DFT results

[LDA] Si3C2Sn [P3m1, trigonal]: calculated band-gap energy = 0.00 eV
[MS-B86bl] CaIrFeGe2 [I-4m2, tetragonal]: calculated band-gap energy = 0.00 eV
[revM06] Pb6Se5Te [C2/m, monoclinic], under an applied pressure of 2 GPa: calculated band-gap energy = 2.04 eV
[HISS] YCuHf2N4 [Cmcm, orthorhombic]: calculated band-gap energy = 1.31 eV
[optB88-vdW] Ag2Te3 [Fdd2, orthorhombic], +5.4% shear deformation between [001] and [100]: calculated band-gap energy = 0.00 eV
[PBEsol+DMFT] La2OsRhSi4 [Amm2, orthorhombic], uniaxially strained by -2% along [100]: calculated band-gap energy = 0.00 eV
[HSE03] Pd8TeSe [C2, monoclinic]: calculated band-gap energy = 0.00 eV
[mBJ] Cu2In2SiGeSe8 [C2]: calculated band-gap energy = 1.45 eV